[r2SCAN] Ta3CoAl2N in Fd-3m, no. 227: mean Bader basin volume (Ta) = 15.4 Å³, mean Bader basin volume (Co) = 20.9 Å³, mean Bader basin volume (Al) = 8.8 Å³, mean Bader basin volume (N) = 9.7 Å³
[r2SCAN] YPd2Ge2 in I4/mmm: mean Bader basin volume (Y) = 16.1 Å³, mean Bader basin volume (Pd) = 19.2 Å³, mean Bader basin volume (Ge) = 18.2 Å³
[r2SCAN] Mg3Hf2ZrN6 in C2/m, no. 12: mean Bader basin volume (Mg) = 4.9 Å³, mean Bader basin volume (Hf) = 10.2 Å³, mean Bader basin volume (Zr) = 10.3 Å³, mean Bader basin volume (N) = 15.0 Å³
[r2SCAN] La2IrPd3In2 in P3m1, no. 156: mean Bader basin volume (La) = 21.7 Å³, mean Bader basin volume (Ir) = 25.1 Å³, mean Bader basin volume (Pd) = 21.9 Å³, mean Bader basin volume (In) = 20.6 Å³
[r2SCAN] Ba2Pd6GaSb in R-3m, no. 166: mean Bader basin volume (Ba) = 28.0 Å³, mean Bader basin volume (Pd) = 23.3 Å³, mean Bader basin volume (Ga) = 15.4 Å³, mean Bader basin volume (Sb) = 23.0 Å³
[r2SCAN] NiCuZn2 in P4/mmm, no. 123: mean Bader basin volume (Ni) = 12.4 Å³, mean Bader basin volume (Cu) = 12.1 Å³, mean Bader basin volume (Zn) = 11.7 Å³
[r2SCAN] ZrTa2 in P63/mmc, no. 194: mean Bader basin volume (Zr) = 16.3 Å³, mean Bader basin volume (Ta) = 21.9 Å³
[r2SCAN] Y5P4Se in Immm, no. 71: mean Bader basin volume (Y) = 15.2 Å³, mean Bader basin volume (P) = 31.0 Å³, mean Bader basin volume (Se) = 31.1 Å³
[r2SCAN] CaTi2S4 in C2/m, no. 12: mean Bader basin volume (Ca) = 13.5 Å³, mean Bader basin volume (Ti) = 9.7 Å³, mean Bader basin volume (S) = 27.7 Å³
[r2SCAN+U] LaFeGe2O7 in P21/c, no. 14: mean Bader basin volume (La) = 17.6 Å³, mean Bader basin volume (Fe) = 8.7 Å³, mean Bader basin volume (Ge) = 7.9 Å³, mean Bader basin volume (O) = 14.4 Å³
[r2SCAN+rVV10] TlOsOBr4 in C2/m, no. 12: mean Bader basin volume (Tl) = 25.8 Å³, mean Bader basin volume (Os) = 13.7 Å³, mean Bader basin volume (O) = 12.0 Å³, mean Bader basin volume (Br) = 29.8 Å³
[r2SCAN+rVV10] CaAgHgCl5 in C2/c, no. 15: mean Bader basin volume (Ag) = 23.3 Å³, mean Bader basin volume (Ca) = 12.9 Å³, mean Bader basin volume (Hg) = 25.0 Å³, mean Bader basin volume (Cl) = 32.8 Å³